formula  symmetry  system  functional  shortest Ga–Te separation, defect charge +1 [Å]  Ga off-site displacement, q = +1 [Å]
ordered Mg₀.₇₅Cd₀.₂₅Te  P4̄3m, #215  Ga_Cd defect, chemically ordered alloy  DD-RSH-CAM  2.65  0.01